| Crystal | Symmetry | Case | Method | Remark | Result |
|---|---|---|---|---|---|
| orthorhombic CdBe₂S₃ | Cmc2₁, No. 36 | La-on-Be substitution | the study of a defect in HSE06 (with r²SCAN's lattice and size correction) | - | La's donor level below the conduction-band bottom, by HSE06 0.93 eV; defect's acceptor level by HSE06, above the valence-band top 3.29 eV; defect's deepest level by HSE06, from the nearer band edge 0.93 eV |
| ilmenite-type ZnSiO₃ | - | La-on-Zn substitution | a hydrogen-like model (on r²SCAN's band mass) | a hydrogen-like estimate | La's donor level below the conduction-band bottom, by HSE06 0.03 eV; defect's deepest level by HSE06, from the nearer band edge 0.03 eV |